Q: What does HSE06 give for As on Ga's site with added H near the interface of Al2O3 on cation-terminated In0.5Ga0.5As(001) (0.6 Å into the In0.5Ga0.5As from interface 1, the upper cation-terminated (001) face of In0.5Ga0.5As against Al2O3) (remark: one site in one model; one charge is only metastable; the passivant doesn't stay bonded at the defect; includes a wider rearrangement of the stack; this method missed its lab check)?
A: The Fermi level position above the In0.5Ga0.5As VBM where the stable charge state changes between +3 and +1 is -0.10 eV, the Fermi level position above the In0.5Ga0.5As VBM where the stable charge state changes between +2 and +1 is -0.51 eV and the Fermi level position above the In0.5Ga0.5As VBM where the stable charge state changes between +1 and 0 is 0.94 eV.